Simulation summary

Crystal	Space group	Method	Remark	Energy of mixing from Ge2Ga2Te5 and Ge2Sc2Te5 in the P-3m1 structure [meV/atom]
Ge2ScGaTe5	No. 156	rVV10	doubtful: the cell and its end members may not have kept one structure	-12.68